[DFT-PBEsol] cubic Cs2NaTiBr6(110) surface in Fm-3m, 7.7-Å-thick slab: surface formation energy = 0.16 J/m^2
[MACE-MPA-0 (machine-learned potential)] orthorhombic ScHfAg(001) surface in Pnma, 18.1-Å-thick slab: surface formation energy = 2.04 J/m^2
[DFT-r2SCAN] orthorhombic Ru2PtAl3(010) surface in Cmmm, 12.6-Å-thick slab: surface formation energy = 2.53 J/m^2
[DFT-PBEsol] Li2CdGe in Fm-3m, (110) surface, 6.7 Å film: surface formation energy = 0.74 J/m^2
[DFT-r2SCAN] trigonal TaWMo2P4(11-20) surface in P3m1, 6.4-Å-thick slab: surface formation energy = 2.52 J/m^2
[DFT-r2SCAN] orthorhombic TaAsTe(100) surface in Immm, 7.1-Å-thick slab: surface formation energy = 1.02 J/m^2
[DFT-r2SCAN] monoclinic Mg2Cd3Te5(100) surface in C2, 15.3-Å-thick slab: surface formation energy = 0.58 J/m^2
[SevenNet-0 (machine-learned potential)] tetragonal Ca4La2As3O2(101) surface in I4/mmm, 4.4-Å-thick slab: surface formation energy = 0.56 J/m^2